Simulation summary

[HSE06 hybrid DFT] Lu2PbF8 [#2]: formation energy = -3.67 eV/atom
[r²SCAN+rVV10] NbS2Cl2 [#12]: formation energy = -1.28 eV/atom
[r2SCAN meta-GGA] Cu2Ba2S [#166]: formation energy = -0.91 eV/atom
[r2SCAN meta-GGA] LuTlTe2 [#166]: formation energy = -1.17 eV/atom
[r2SCAN meta-GGA] ScPt2Si [Pnma]: formation energy = -1.20 eV/atom
[HSE06 hybrid DFT] CaMnTc2O6 [Pc]: formation energy = -1.98 eV/atom
[r2SCAN meta-GGA] GaZnSc2 [#123]: formation energy = -0.55 eV/atom
[r²SCAN+U] KCrO2 [R-3m]: formation energy = -2.13 eV/atom